revPBE gives zircon-type HoPO₄ (remark: 4f levels left out) a calculated band gap of 5.9 eV.
HSEsol predicts that Ba₃P₃O₁₀Cl in Pca2₁, #29 has a calculated band gap of 7.1 eV.
HISS gives Ba₃V₂O₈ in R3̄m, #166 (single point on the r2SCAN geometry) a calculated band gap of 6.1 eV. Experiment gives it an optical gap of 4.0 eV (rhombohedral, fundamental absorption boundary, optical absorption).
r2SCAN0 predicts that CaNb2O6 in Pbcn has a calculated band gap of 6.5 eV.